First-principles data

When IrPt3Rh4 (R-3m) (at 1.5 GPa) is calculated with r2SCAN, the lowest optical phonon at the zone centre (negative if imaginary) is 103.2 cm⁻¹.
When 3R-NbS₂ (+2.25% shear strain between [11-20] and [1-100]) is calculated with optB88-vdW, the lowest optical phonon at the zone centre (negative if imaginary) is 205.6 cm⁻¹.
When cesium palladium selenide (Cs₂Pd₃Se₄) (Fmmm) is calculated with SevenNet-l3i5 (machine-learned potential), the lowest optical phonon at the zone centre (negative if imaginary) is 33.57 cm⁻¹.
We ran rVV10 on zirconium niobium telluride (Zr₂NbTe₂) (I4/mmm) and found that its lowest optical phonon at the zone centre (negative if imaginary) is 54.62 cm⁻¹.
When beta-As₂Te₃ (R-3m) (-0.8% biaxial strain in the (0001) plane) is calculated with rVV10, the lowest optical phonon at the zone centre (negative if imaginary) is -33.71 cm⁻¹.
We ran PBEsol on WC-type NbN (P-6m2) (+4.5% shear strain between [11-20] and [1-100]) and found that its lowest optical phonon at the zone centre (negative if imaginary) is 520.5 cm⁻¹.
We ran r2SCAN on zinc blende CdSe (F-43m) (-1% biaxial strain in the (110) plane) and found that its lowest optical phonon at the zone centre (negative if imaginary) is 164.9 cm⁻¹.
When Hg₂STe (I-42d) is calculated with PBEsol, the lowest optical phonon at the zone centre (negative if imaginary) is 20.87 cm⁻¹.